DFT results

AlCuTi$_{2}$ (P2$_{1}$/m), uniaxially strained by +1.2% along [100] | vdW-DF | electronic DOS in a window of about ±0.2 eV centered on the Fermi energy 0.763 states/eV per atom
B$_{4}$Mn$_{2}$W (Immm), biaxial ε$_{∥}$ = +3%, (010) plane | r²SCAN | electronic DOS in a window of about ±0.2 eV centered on the Fermi energy 0.365 states/eV per atom | spin polarisation near the Fermi level -8.01 % | largest atomic spin magnetic moment 2.523 μB
Au$_{4}$CaIn$_{2}$ (I4/mmm), biaxial ε$_{∥}$ = -1%, (100) plane | r²SCAN | electronic DOS in a window of about ±0.2 eV centered on the Fermi energy 0.272 states/eV per atom | E$_{strained}$ − E$_{unstrained}$ 1.627 meV/atom | mean in-plane normal stress in the tension-positive convention -1.281 GPa
CoSc$_{2}$Ta (Imm2) | AM05 | electronic DOS in a window of about ±0.2 eV centered on the Fermi energy 0.927 states/eV per atom | mean Fermi velocity ⟨v$_{F}$⟩ 2.516 10⁵ m/s
MnRu (Imma) | GGA-PBEsol | electronic DOS in a window of about ±0.2 eV centered on the Fermi energy 1.023 states/eV per atom | mean Fermi velocity ⟨v$_{F}$⟩ 3.323 10⁵ m/s | spin polarisation near the Fermi level 27.34 % | largest atomic spin magnetic moment 2.450 μB
Ca2Co3Ag (R-3m) | r2SCAN+rVV10 | electronic DOS in a window of about ±0.2 eV centered on the Fermi energy 0.584 states/eV per atom | spin polarisation near the Fermi level -52.64 % | largest atomic spin magnetic moment 1.663 μB | μ$_{orb}$ of the most magnetic element 0.074 μB
AuCaPd (Imma), at the lattice parameters of CaPdCu | HSE | electronic DOS in a window of about ±0.2 eV centered on the Fermi energy 0.214 states/eV per atom
Ge$_{4}$NbTa$_{2}$Ti$_{3}$ (Amm2) | GGA-PBEsol | electronic DOS in a window of about ±0.2 eV centered on the Fermi energy 0.356 states/eV per atom
Al$_{3}$Co$_{4}$Si (P4/mmm), pressure: 2.5 GPa | GGA-PBEsol | electronic DOS in a window of about ±0.2 eV centered on the Fermi energy 0.521 states/eV per atom | spin polarisation near the Fermi level 18.56 % | largest atomic spin magnetic moment 0.434 μB | MAE per atom (> 0 for easy axis) 0.000 meV/atom | magnetocrystalline anisotropy constant K (K > 0 for an easy axis) -0.003 MJ/m³ | μ$_{orb}$ of the most magnetic element 0.007 μB
MnTa$_{5}$ (Cmmm), -4.5% biaxial strain in (001), no Poisson relaxation | r²SCAN | electronic DOS in a window of about ±0.2 eV centered on the Fermi energy 0.863 states/eV per atom | E$_{strained}$ − E$_{unstrained}$ 112.3 meV/atom | mean in-plane normal stress in the tension-positive convention -26.21 GPa
Cd$_{2}$HgSeTe$_{2}$ (Imm2) | GGA-PBEsol | electronic DOS in a window of about ±0.2 eV centered on the Fermi energy 0.440 states/eV per atom
OsReO6, sheet, +1.6% biaxial strain in its plane | r²SCAN | electronic DOS in a window of about ±0.2 eV centered on the Fermi energy 0.283 states/eV per atom | spin polarisation near the Fermi level 29.66 % | largest atomic spin magnetic moment 0.684 μB | mean in-plane 2D stress (positive = tensile) 5.333 N/m
Ag3Pd2Sn (C2), at 7.5 GPa | GGA-PBEsol | electronic DOS in a window of about ±0.2 eV centered on the Fermi energy 0.331 states/eV per atom
NiSi (Pmmn), shear strain of +1.2% between the [100] and [001] directions | LDA | electronic DOS in a window of about ±0.2 eV centered on the Fermi energy 0.279 states/eV per atom | mean Fermi velocity ⟨v$_{F}$⟩ 5.896 10⁵ m/s
ordered Co$_{2}$Ge$_{0.5}$Si$_{0.5}$ (P4/mmm) | MS-B86bl | electronic DOS in a window of about ±0.2 eV centered on the Fermi energy 1.007 states/eV per atom | spin polarisation near the Fermi level -53.49 % | largest atomic spin magnetic moment 0.552 μB
MoCo3Si5 (P3m1), on the lattice of MoPt3Si5 | HSE (remark: doubtful: a control may not isolate what it is meant to, or may not be quite as described) | electronic DOS in a window of about ±0.2 eV centered on the Fermi energy 0.248 states/eV per atom
Mn$_{3}$Si (Fm$\bar{3}$m), [111] axis strained by +1%, remaining dimensions unchanged | v2-sregTM | electronic DOS in a window of about ±0.2 eV centered on the Fermi energy 0.544 states/eV per atom | mean Fermi velocity ⟨v$_{F}$⟩ 2.469 10⁵ m/s | spin polarisation near the Fermi level -65.65 % | largest atomic spin magnetic moment 1.466 μB [observed: unstrained Mn3Si (DO3, Fm-3m): ordered moment 0.19 μB (for Mn, A,C site)]
Al$_{3}$CuNi$_{4}$ (Pmmm) | GGA-PBEsol (remark: doubtful: it relaxed to a cell whose proportions differ from the given one's by over 8%) | electronic DOS in a window of about ±0.2 eV centered on the Fermi energy 0.556 states/eV per atom
Ti2S3Te (P3m1) | optB88-vdW | electronic DOS in a window of about ±0.2 eV centered on the Fermi energy 0.384 states/eV per atom
AlNi$_{2}$PtSc$_{4}$ (R$\bar{3}$m), biaxial ε$_{∥}$ = -1.5%, (0001) plane | r2SCAN+SOC | electronic DOS in a window of about ±0.2 eV centered on the Fermi energy 0.619 states/eV per atom
A15 PdV$_{3}$, shear strain of +3.6% between the [110] and [001] directions | GGA-PBEsol | electronic DOS in a window of about ±0.2 eV centered on the Fermi energy 1.581 states/eV per atom | E$_{strained}$ − E$_{unstrained}$ 3.448 meV/atom | shearing stress 2.389 GPa
ordered MnGa$_{0.2}$Al$_{0.8}$ (P4/mmm) | LDA | electronic DOS in a window of about ±0.2 eV centered on the Fermi energy 1.164 states/eV per atom | spin polarisation near the Fermi level -65.44 % | largest atomic spin magnetic moment 2.006 μB
Al$_{4}$CuIr$_{2}$ (R$\bar{3}$m), biaxial ε$_{∥}$ = +1.5%, (0001) plane | optB88-vdW | electronic DOS in a window of about ±0.2 eV centered on the Fermi energy 0.244 states/eV per atom
AgPt$_{2}$Ru$_{3}$ (Cm), biaxial ε$_{∥}$ = +1%, (001) plane | MS0 | electronic DOS in a window of about ±0.2 eV centered on the Fermi energy 1.097 states/eV per atom